DFT results

formula	symmetry	system	functional	mean density of states in a window of roughly ±0.2 eV centred on EF [states/eV per atom]	Hill shear modulus [GPa]	VRH Young's modulus [GPa]	C11 [GPa]	C12 [GPa]	C13 [GPa]
Zr₃NbFe₂ intermetallic	P4/mmm	at the lattice parameters of Ti₃NbFe₂	PBEsol	0.684	66.94	186.7	437.8	229.2	257.0